Calculated properties

formula & case & theory & remark & result \\
\hline
breakdown of Al(C$_2$H$_5$)F already adsorbed on Al/Ni-terminated NiAl(110) into AlF* and C$_2$H$_5$* & - & r2SCAN+rVV10//rev-vdW-DF2 & the same calculation in rev-vdW-DF2 missed its lab check; the saddle has no imaginary mode on a rigid slab; the top lies below the separated reactants or products & activation barrier relative to the adsorbed reactant 0.85 eV \\
reaction MeCpH* → (MeCp)* + H* on Ir(111) & MeCpH: 1-methylcyclopentadiene & RPBE//rev-vdW-DF2 & - & activation barrier relative to the adsorbed reactant 0.66 eV; energy of the activated complex relative to the reactant in the gas phase -0.13 eV \\
the reaction HCOOH* → COOH* + H* on Ru(0001) precovered with 9.8 CO per nm² & 1.02 nm² cell & rev-vdW-DF2 & this method missed its lab check on clean surfaces' barriers & activation barrier relative to the adsorbed reactant 1.04 eV; reverse E$_a$ relative to isolated adsorbed products 1.07 eV; transition-state destabilisation relative to the clean surface, both energies referenced to the gas (positive = less stable) 0.46 eV \\
the reaction CH3CH(CH3)NC(CH3)(O)NCH(CH3)CH3* → CH3CH(CH3)NC(CH3)(O)NC(CH3)CH3* + H* on Co(0001) & - & optB88-vdW//rev-vdW-DF2 & the same calculation in rev-vdW-DF2 missed its lab check & activation barrier relative to the adsorbed reactant 0.53 eV \\
NH$_2$_ad → NH_ad + H_ad on PtSi (011) (Si-terminated, axes b < a < c) & - & RPBE//rev-vdW-DF2 & - & activation barrier relative to the adsorbed reactant 1.95 eV \\
reaction Mo((CH3)3CN)* → Mo(CH3C(CH2)(CH3)N)* + H* on Mo(321) & - & rev-vdW-DF2 & this method missed its lab check & activation barrier relative to the adsorbed reactant 0.73 eV \\
reaction C6H6* → cyclo[CCHCHCHCHCH]* + H* on Ru/Si-terminated CsCl-type RuSi(110) & - & RPBE//rev-vdW-DF2 & the barrier may be too low, as DFT didn't follow the whole path; the reactant is unbound in this method, so this means little & activation barrier relative to the adsorbed reactant 0.89 eV \\
CNH$_2$* dissociation to CNH* + H* on the Al$_3$Sc(111) surface exposing both Al and Sc & - & RPBE//rev-vdW-DF2 & - & activation barrier relative to the adsorbed reactant 1.15 eV \\
PF* → F* + P* on Ni-terminated δ-Ni$_2$Si(100) (b < a < c setting) & - & rev-vdW-DF2 & this method missed its lab check & activation barrier relative to the adsorbed reactant 0.62 eV \\
the reaction CNH2* → NH2* + C* on Si-terminated C49-TiSi2(021) (axes a < c < b) & - & RPBE//rev-vdW-DF2 & - & activation barrier relative to the adsorbed reactant 0.47 eV \\
the reaction H2* → 2 H* on Si-terminated tetragonal MoSi2(112) precovered with 16.9 F per nm² & 1.24 nm² cell & rev-vdW-DF2 & this method missed its lab check on clean surfaces' barriers; the surface itself rearranges; the barrier may be too high, as the path starts above the reactants' lowest state; the layer rearranges into a higher form than its reference, and a lower one may exist; may include a further rebuilding of the surface; the saddle is mainly another motion than the bond's breaking & activation barrier relative to the adsorbed reactant 1.28 eV; reverse E$_a$ relative to isolated adsorbed products 1.24 eV \\
the reaction AlF2I* → AlFI* + F* on Al/Rh-terminated RhAl(110) & - & optB88-vdW//rev-vdW-DF2 & the same calculation in rev-vdW-DF2 missed its lab check; a pose with a barely broken bond is lower & activation barrier relative to the adsorbed reactant 0.61 eV \\
reaction Rh(EtCp)(cod)* → Rh(cyclo[C(CHCH3)CHCHCHCH])(cod)* + H* on Rh(111) & cod: 1,5-cyclooctadiene & optB88-vdW//rev-vdW-DF2 & the same calculation in rev-vdW-DF2 missed its lab check & activation barrier relative to the adsorbed reactant 0.48 eV; energy of the activated complex relative to the reactant in the gas phase -1.15 eV \\
the reaction Al(C2H5)2* → Al(C2H5)* + C2H5* on Al/Ir-terminated IrAl(110) & - & r2SCAN+rVV10//rev-vdW-DF2 & the same calculation in rev-vdW-DF2 missed its lab check & activation barrier relative to the adsorbed reactant 0.45 eV \\
the reaction Cu(acac)2* → Cu(CH3C(O)CHC(CH2)O)(acac)* + H* on Cu(111) & acac: acetylacetonate & r2SCAN+rVV10//rev-vdW-DF2 & the same calculation in rev-vdW-DF2 missed its lab check & activation barrier relative to the adsorbed reactant 0.97 eV; energy of the activated complex relative to the reactant in the gas phase -1.03 eV \\
formation of Al(Me-amd)(C$_2$H$_5$)* and C$_2$H$_5$* from Al(Me-amd)(C$_2$H$_5$)$_2$* at the Al/Co-terminated (110) surface of CoAl & Me-amd: N,N'-dimethylacetamidinate & RPBE//rev-vdW-DF2 & the reactant is unbound in this method, so this means little & activation barrier relative to the adsorbed reactant 0.55 eV \\
the reaction HN(CH3)2* → N(CH3)2* + H* on Si-terminated tetragonal WSi2(112) & - & RPBE//rev-vdW-DF2 & - & activation barrier relative to the adsorbed reactant 1.02 eV; energy of the activated complex relative to the reactant in the gas phase 0.32 eV \\
SiClF* dissociation to SiF* + Cl* on the Ti$_5$Si$_3$(0001) surface exposing both Si and Ti & - & RPBE//rev-vdW-DF2 & the program warned about an electronic state; its magnetic state may differ from rev-vdW-DF2's; the barrier may be too low, as DFT didn't follow the whole path & activation barrier relative to the adsorbed reactant 0.37 eV \\
the reaction CH3C(CH2)(CH3)N* → CH3C(CH3)N* + CH2* on W(110) & - & rev-vdW-DF2 & this method missed its lab check & activation barrier relative to the adsorbed reactant 0.55 eV \\
CH$_2$CHCH_ad → CHCHCH_ad + H_ad on IrSi (011) (Si-terminated, axes b < a < c) & - & r2SCAN+rVV10//rev-vdW-DF2 & the same calculation in rev-vdW-DF2 missed its lab check & activation barrier relative to the adsorbed reactant 0.60 eV \\
decomposition of surface-bound CHCHO to surface-bound C$_2$H$_2$ and oxygen adatom on Ni(111) & - & rev-vdW-DF2 & this method missed its lab check & activation barrier relative to the adsorbed reactant 0.95 eV \\
the reaction Al(CH3CH(CH2)CH3)Br2* → Al(CH3CH(CH2)CH3)Br* + Br* on Al-terminated Al3Ta(110) & - & r2SCAN+rVV10//rev-vdW-DF2 & the same calculation in rev-vdW-DF2 missed its lab check; the top lies below the separated reactants or products & activation barrier relative to the adsorbed reactant 0.37 eV; energy of the activated complex relative to the reactant in the gas phase -1.97 eV \\
splitting of adsorbed Ta(NH$_2$)Cl$_2$ into adsorbed Ta(NH$_2$)Cl and one chlorine adatom on the nitrogen-terminated (10$\bar{1}$1) plane of epsilon-phase TaN & - & optB88-vdW//rev-vdW-DF2 & the same calculation in rev-vdW-DF2 missed its lab check & activation barrier relative to the adsorbed reactant 0.14 eV \\
SiHI$_3$(ads) → SiI$_3$(ads) + H(ads) on Si-terminated CoSi$_2$(111) & - & rev-vdW-DF2 & this method missed its lab check; the saddle is mainly another motion than the bond's breaking & activation barrier relative to the adsorbed reactant 0.29 eV; energy of the activated complex relative to the reactant in the gas phase -0.38 eV \\